With r²SCAN with hybrid band edges, we obtain for a-Be₀.₇Mg₀.₃O/GaN (remark: a learned potential made the glass) a hole barrier of 1.698 eV.
With HSE06 with spin–orbit coupling, we obtain for the Zn₀.₈₇₅Cd₀.₁₂₅O–Mg₀.₁₂₅Cd₀.₁₈₇₅Zn₀.₆₈₇₅O heterointerface on a (101̄0) ZnO substrate an electron barrier from the first layer into the second of 0.046 eV, a theoretical first layer's gap of 2.148 eV and a theoretical second layer's gap of 2.285 eV.
Calculations on cubic ZrRu (110) on cubic GaN (110) with r²SCAN+rVV10 (remark: this method failed a lab check: work of separation) yield a work of separation of 3.63 J/m².
Calculations on a ScCu₂Ga/Ga₂AsP (001) Schottky junction with DFT (r2SCAN) yield an interface energy of 0.32 J/m².